Compound	Space group	System	Functional	Remark	Result	expt.
MnSbS2Br (010) surface	C2/m, no. 12	3.8 Å slab	GGA-PBE	-	ionization potential 5.4 eV	-
Cu3VSe3S	R3m	-	GGA-PBE	-	volume 22 Å³/atom	-
Li-Mg-Tl compound Li2MgTl	Fm-3m, no. 225	-	GGA-PBEsol	-	formation energy -0.2 eV/atom	-
MnPtSe2S2	-	isolated sheet	PBE+U	-	magnetic moment 0.5 μB/atom	-
tetragonal WSi2 (001) surface	-	7.8 Å slab	DFT-LDA	-	surface energy 2.8 J/m2	-
TiW2	P-3m1	(11-20) surface, 8.9 Å film	GGA-PBE	-	density of states within about 0.2 eV of the Fermi level 1.055 states/eV per atom	-
GaAlInP3	P3m1	-	HSE	-	calculated band gap 2.0 eV	-
β-Nb2N	-	neutral vacancy on the N sublattice (site 2 of 2), 27 atoms per supercell	GGA-PBEsol	-	mean outward shift of the defect site's first shell of neighbours 0.015 Å; largest shift of a host atom 0.040 Å	-
La-Co-Ni compound LaCoNi4	Cmmm, no. 65	-	GGA-PBEsol	-	mean distance from Co to its 6 nearest neighbours 2.406 Å	-
Ga2ScN3	P63mc	neutral F interstitial, 48-atom cell, from the pure elements	SevenNet-0 (machine-learned potential)	-	formation energy -2.0 eV	-
GeSiO4 (001) surface	P21, no. 4	7.0 Å slab	GGA-PBEsol	-	ionization potential 8.1 eV	-
indium antimonide InSb7	Im-3m, no. 229	-	PET-OMAD-S (machine-learned potential)	doubtful: the cell and its end members may not have kept one structure	energy of mixing from In and Sb in the I4/mmm structure -11.73 meV/atom	-
Sb2Cl3I3	P31m, no. 157	-	revPBE+D3(BJ)	-	electron effective mass 0.52 m_e	-
TiGe2O6 (001) surface	C2, no. 5	5.8 Å slab	HSE	-	calculated band gap 4.2 eV	-
lithium magnesium mercury germanide Li4MgHg2Ge	R3m, no. 160	-	PET-MAD-S 1.6 (machine-learned potential)	-	volume 18 Å³/atom	-
tin silicide SnSi3	P3m1, no. 156	(11-20) slab, 8.0-Å-thick slab passivated with hydrogen	GGA-PBE	-	calculated band gap 1.6 eV	-
palladium ruthenium platinum silicide Pd3Ru2PtSi3	Amm2, no. 38	-	MACE-MPA-0 (machine-learned potential)	doubtful: the cell and its end members may not have kept one structure	energy of mixing from PdRuSi and PdPtSi in the P-62m structure -9.426 meV/atom	-
Ni-In compound Ni2In3	P-3m1, no. 164	(0001) slab, 5.4 Å slab	GGA-PBE	-	work function 4.3 eV	-
EuGe2-type BaSi2 (11-20) surface	-	8.1 Å slab	DFT-LDA	-	density of states within about 0.2 eV of the Fermi level 0.379 states/eV per atom	-
brookite TiO2 (010) surface	-	4.6 Å slab	GGA-PBE	-	ionization potential 8.1 eV	TiO2 (anatase, I41/amd): ionisation energy 7.3 eV (valence band maximum relative to vacuum)
Co-Ru-Al compound CoRu2Al3	P-3m1, no. 164	-	WC	-	volume 13 Å³/atom	-
WSeS	P-3m1, no. 164	isolated sheet, 2L	DFT-LDA	-	electron affinity 4.5 eV	-
indium aluminum gallium oxide InAlGa2O6	R3, no. 146	-	GGA-PBE	-	volume 11 Å³/atom	-
Nb-Co-Pb compound NbCoPb	F-43m, no. 216	Zr on the Nb site, 1 of 8 replaced	GGA-PBEsol	doubtful: the moment doesn't fit the electron count, so bands are partly filled on this k-mesh	net spin moment of the cell 0.569 μB; largest spin moment on one atom 0.066 μB	-
zirconium tungsten carbide ZrWC2	P-6m2, no. 187	(11-20) slab, 7.7 Å slab	MACE-MPA-0 (machine-learned potential)	-	surface energy 2.9 J/m2	-
scrutinyite-type SnO2	-	neutral Sn self-interstitial, 48-atom supercell, O-rich conditions	r²SCAN	doubtful	formation energy 13.2 eV	-
tantalum ruthenium boride Ta3Ru5B2	P4/mbm, no. 127	Ti on the Ta site (8-fold site), 1 of 12 replaced	r²SCAN	-	substitution energy -1.0 eV	-
Y2TaNbO8	C222	-	GGA-PBEsol	-	volume 15 Å³/atom	-
lanthanum copper indium oxide LaCu2InO4	P-1, no. 2	Hg on the In site, 1 of 4 replaced	HSE	-	calculated widest gap near the Fermi level 1.627 eV; calculated gap between filled and empty levels 0.355 eV; net spin moment of the cell 1 μB; largest spin moment on one atom 0.426 μB	-
cobalt nickel silicide Co2NiSi6	I4/mmm, no. 139	(100) slab, 5.6 Å slab	DFT-LDA	doubtful: the cells may differ in a second way, such as a distortion that only some of them made, so their differences needn't come from the stated change	density of states within about 0.2 eV of the Fermi level 0.434 states/eV per atom	-
Cu-Ga compound Cu3Ga	P63/mmc, no. 194	(0001) slab, 6.4 Å slab	PET-OMAD-S (machine-learned potential)	-	surface energy 1.3 J/m2	-
Cs3P2Br4Cl5	P1, no. 1	-	SevenNet-0 (machine-learned potential)	-	volume 37 Å³/atom	-